{"compound": "nickel chloride (NiCl₂)", "space_group": "P2₁/c", "method": "r2SCAN+rVV10", "bulk modulus B [GPa]": 26, "lab value": "NiCl2 (R-3m): bulk modulus 25.3 GPa"}
{"compound": "Ru-Ir-Cu-Al compound RuIrCu₂Al₂", "space_group": "Fmm2", "method": "DFT-PBEsol", "bulk modulus B [GPa]": 195}
{"compound": "LuScC3N6", "space_group": "Cm", "method": "PET-OMat-S (machine-learned potential)", "bulk modulus B [GPa]": 110}
{"compound": "Cd-Y-Fe compound Cd₃Y₄Fe₂", "space_group": "P2/m", "system": "in the unit cell of Mg₃Y₄Fe₂", "method": "DFT (r2SCAN)", "bulk modulus B [GPa]": 44}
{"compound": "Sc4AgHg2In", "space_group": "R-3m", "method": "PET-OMat-S (machine-learned potential)", "bulk modulus B [GPa]": 74}
{"compound": "iridium silicide (IrSi₂)", "space_group": "Fm-3m", "method": "DFT-PBEsol", "bulk modulus B [GPa]": 197}
{"compound": "La₂SbSe", "space_group": "Imma", "method": "SevenNet-0 (machine-learned potential)", "bulk modulus B [GPa]": 58}
{"compound": "PdCu2Al", "space_group": "P4/mmm", "method": "EAM (force field)", "remark": "doubtful: it relaxed to a cell whose proportions differ from the given one's by over 8%", "bulk modulus B [GPa]": 115}
{"compound": "MgIr2O6", "space_group": "Cmmm", "method": "MACE-MPA-0 (machine-learned potential)", "bulk modulus B [GPa]": 174}
{"compound": "ordered Mg₀.₅Hg₀.₅Te", "space_group": "Amm2", "method": "SevenNet-0 (machine-learned potential)", "bulk modulus B [GPa]": 35}
{"compound": "Ni-Zn compound Ni₄Zn₃", "space_group": "I4/mmm", "method": "PET-OMat-S (machine-learned potential)", "bulk modulus B [GPa]": 138}
{"compound": "C₇H₈N₄Se", "space_group": "P2₁", "method": "MACE-MPA-0+D3(BJ) (machine-learned potential)", "bulk modulus B [GPa]": 15}
{"compound": "ScTiSnN", "space_group": "P-3m1", "method": "DFT-PBEsol", "bulk modulus B [GPa]": 133}
{"compound": "CuGaSTe", "space_group": "Cc", "method": "hybrid DFT (HSE06)", "bulk modulus B [GPa]": 63}
{"compound": "Ag3ClI2", "space_group": "Imm2", "method": "MACE-MPA-0 (machine-learned potential)", "bulk modulus B [GPa]": 27}
{"compound": "Pb", "space_group": "I4/mmm", "method": "DFT (r2SCAN)", "bulk modulus B [GPa]": 44, "lab value": "Pb (Fm-3m): bulk modulus 41 GPa (approximate)"}
{"compound": "Mg6TiO8", "space_group": "Fm-3m", "method": "SevenNet-0 (machine-learned potential)", "bulk modulus B [GPa]": 128}
{"compound": "Ni-Bi-In compound Ni₅BiIn₉", "space_group": "P31m", "method": "DFT-PBEsol", "bulk modulus B [GPa]": 84}
{"compound": "InSbF₆", "space_group": "R-3", "method": "SevenNet-l3i5 (machine-learned potential)", "bulk modulus B [GPa]": 14}
{"compound": "Li-Sc-Rh-Pt compound LiScRhPt", "space_group": "F-43m", "method": "DFT (r2SCAN)", "bulk modulus B [GPa]": 132}
{"compound": "LaAu2ZnGe", "space_group": "P4/nmm", "method": "MACE-MPA-0 (machine-learned potential)", "bulk modulus B [GPa]": 85}
{"compound": "strontium aluminum silicide (Sr₄Al₅Si)", "space_group": "Amm2", "method": "DFT (r2SCAN)", "bulk modulus B [GPa]": 39}
{"compound": "cesium sodium vanadium selenide (CsNa₂VSe₄)", "space_group": "I-42m", "method": "PET-OMat-S+D3(BJ) (machine-learned potential)", "bulk modulus B [GPa]": 22}
{"compound": "barium platinum iridium antimonide (Ba₂PtIrSb₂)", "space_group": "P-6m2", "method": "DFT (LDA)", "bulk modulus B [GPa]": 76}